Calculated properties

| Compound | Space group | Method | Permittivity at 633 nm (ε1) | Permittivity at 633 nm (ε2) |
|---|---|---|---|---|
| La₃Ag₉Ga₂ | Immm | r²SCAN | -11 | 16 |
| BaPdAgSb₂ | P4/nmm | r²SCAN+rVV10 | -1.8 | 6.1 |
| La₂YCoBi | P4/mmm | r²SCAN+rVV10 | 4.5 | 17 |
| CaCuGa₆ | P4/mmm | r²SCAN | -2.1 | 28 |